Simulation summary

With r²SCAN+rVV10, we obtain for NiBSe$_{3}$ in C2/m, monoclinic an electron affinity of an isolated layer of 5.17 eV, a monolayer thickness excluding van der Waals radii of 2.87 Å, a centre-to-centre layer separation in the crystal of 6.18 Å and a shortest interlayer contact distance d$_{min}$ of 3.83 Å. Calculations on NiAu2F8 in C2 with r²SCAN+U+rVV10 yield an electron affinity of an isolated layer of 5.92 eV, a monolayer thickness excluding van der Waals radii of 2.82 Å, a centre-to-centre layer separation in the crystal of 5.10 Å and a shortest interlayer contact distance d$_{min}$ of 2.63 Å. Calculations on LiPd(IO$_{3}$)$_{4}$ in P$\bar{1}$, triclinic with r²SCAN+rVV10 yield an electron affinity of an isolated layer of 5.10 eV, a monolayer thickness excluding van der Waals radii of 6.93 Å, a centre-to-centre layer separation in the crystal of 8.30 Å and a shortest interlayer contact distance d$_{min}$ of 2.83 Å. Calculations on C$_{12}$H$_{12}$BIN$_{8}$Pb in P$\bar{1}$, triclinic with r²SCAN+rVV10 yield an electron affinity of an isolated layer of 0.86 eV, a monolayer thickness excluding van der Waals radii of 11.29 Å, a centre-to-centre layer separation in the crystal of 10.06 Å and a shortest interlayer contact distance d$_{min}$ of 2.43 Å. With r²SCAN+rVV10, we obtain for InSbTe3 in Pnma an electron affinity of an isolated layer of 4.22 eV, a monolayer thickness excluding van der Waals radii of 5.74 Å, a centre-to-centre layer separation in the crystal of 7.29 Å and a shortest interlayer contact distance d$_{min}$ of 3.78 Å. Calculations on KTl$_{2}$TaBr$_{8}$ in P$\bar{1}$, triclinic with r²SCAN+rVV10 yield an electron affinity of an isolated layer of 4.92 eV, a monolayer thickness excluding van der Waals radii of 3.26 Å, a centre-to-centre layer separation in the crystal of 5.44 Å and a shortest interlayer contact distance d$_{min}$ of 3.56 Å. Calculations on SrZnAsI in R$\bar{3}$m, rhombohedral with r²SCAN+rVV10 yield an electron affinity of an isolated layer of 4.96 eV, a monolayer thickness excluding van der Waals radii of 11.18 Å, a layer strain upon isolation from the bulk of 0.0 %, a centre-to-centre layer separation in the crystal of 14.65 Å and a shortest interlayer contact distance d$_{min}$ of 4.27 Å. With r²SCAN+rVV10, we obtain for AgSnH2F8 in P-1 an electron affinity of an isolated layer of 8.00 eV, a monolayer thickness excluding van der Waals radii of 2.76 Å, a centre-to-centre layer separation in the crystal of 4.44 Å and a shortest interlayer contact distance d$_{min}$ of 2.64 Å.